We ran DFT-r2SCAN on the tetragonal Y2Bi4O8Te (001) surface (P4/mmm) (remark: may be polar) and found that its surface energy σ is 0.68 J/m^2.